Q: What does rev-vdW-DF2//r2SCAN+rVV10 give for the reaction O-Si(OEt)3* → O-SiH(OEt)2* + MeCH=O (β-hydride elimination; following O-H* + Si(OEt)4 → O-Si(OEt)3* + EtOH; the grafted Si is bonded to one O of the surface) on SiO2(101) surface (α-cristobalite) bearing 4.9 OH/nm² as single silanols (1.63 nm² cell) (remark: not checked against measurements)?
A: The activation barrier is 3.06 eV and the reverse barrier (from the adsorbed products) is 1.30 eV.